{"formula": "platinum dialuminide", "sg": "#225", "case": "C1 fluorite lattice, compression ∥ [110], all other σ_ij = 0", "xc": "r²SCAN", "interatomic distance of the Al-Al neighbours stretched most by the load at 0% strain in compression [angstrom]": 2.949, "interatomic distance of the Al-Al neighbours stretched most by the load at 0.8% strain in compression [angstrom]": 2.979, "interatomic distance of the Al-Al neighbours stretched most by the load at 2% strain in compression [angstrom]": 3.027, "interatomic distance of the Al-Al neighbours stretched most by the load at 4% strain in compression [angstrom]": 3.121, "interatomic distance of the Al-Al neighbours stretched most by the load at 5% strain in compression [angstrom]": 3.172}